Task: estimate the r²SCAN result for LuNi2P2 [#164].
Answer: density of states N(E) averaged over approximately E_F ± 0.2 eV 0.752 states/eV per atom, isotropically averaged Drude plasma energy 4.829 eV, in-plane Drude plasma frequency 5.065 eV, Drude ħω_p (c-axis component) 4.318 eV, orientation-averaged ρλ product 10.44 10⁻¹⁶ Ω m² and in-plane ρ_0 × λ (⊥ c) 9.259 10⁻¹⁶ Ω m²